ZrNi7 in P-6m2 by EAM (force field) (remark: without LO-TO splitting) => highest phonon wavenumber at q = 0 (without LO–TO splitting) 347 cm-1
tetragonal Ru$_{4}$TiGe$_{3}$ in I4/mmm by DFT (PBEsol) (remark: without LO-TO splitting) => highest phonon wavenumber at q = 0 (without LO–TO splitting) 314 cm-1
rhombohedral AmAs in R$\bar{3}$m by PBEsol+SOC (remark: not the ground state) => density of states within about 0.4 eV of the Fermi energy 1.912 states/eV per atom, maximum atom-resolved spin moment 5.758 μB, highest atom-resolved orbital moment m$_{L}$ in absolute value 1.150 μB
cubic In$_{2}$Co in Fm$\bar{3}$m by LDA+SOC => calculated band gap 0.0 eV
orthorhombic Zn$_{6}$CuIr in Pmm2 by r2SCAN meta-GGA => V/N 13 Å³/atom
triclinic Ni$_{2}$PtPd$_{5}$Co$_{4}$ in P1, P1 ordering, 35% unlike pairs by r2SCAN meta-GGA => total magnetic moment per atom 1.0 μ_B/atom
Cs2TaBr6 in Fm-3m by r2SCAN meta-GGA => V/N 35 Å³/atom
orthorhombic Li$_{2}$SiTe$_{3}$ in Imm2 by r2SCAN meta-GGA => hole effective mass (harmonic mean over directions) 0.720 m₀
Hf4ZrFe5 in P4/mmm by DFT (PBEsol) => lowest optical phonon frequency at Γ (imaginary shown as negative) 44.99 cm-1
tetragonal AlCu$_{2}$ in I4/mmm, keeping the Ni$_{2}$Al lattice by HSE06 hybrid DFT (remark: doubtful) => bulk elastic modulus 206 GPa
rhombohedral B$_{7}$As$_{3}$Sb$_{4}$ in R3 by PET-OMat-S (machine-learned potential) => V/N 16 Å³/atom
rhombohedral Sn$_{4}$ZnFe$_{2}$ in R$\bar{3}$m by HISS (remark: not the ground state) => total magnetic moment per atom 0.7 μ_B/atom